| Formula | Symmetry | Case | Theory | Remark | Result |
|---|---|---|---|---|---|
| rock-salt MnS(001) slab | - | t$_{film}$ = 5.1 Å | DFT (PBE) | not the ground state | mean NN distance 2.525 angstrom; height difference between the highest and lowest nuclei in the film 2.815 angstrom; shortest nearest-neighbor distance 2.525 angstrom |
| orthorhombic Hg$_{5}$S$_{2}$Se$_{2}$Te | Imm2, orthorhombic | - | Stillinger-Weber (force field) | - | K$_{0}$ 54 GPa |
| orthorhombic RbCsSe$_{3}$ | Cmc2$_{1}$, orthorhombic | - | DFT (PBE) | - | hole effective mass (harmonic mean over directions) 2.062 m₀; energy relative to the composition-weighted average of Rb$_{2}$Se$_{3}$ and Cs$_{2}$Se$_{3}$ in their Cmc21 forms 10.35 meV per atom |
| alpha-GeSe | - | - | DFT (LDA) | - | electron band mass 0.20 m₀ |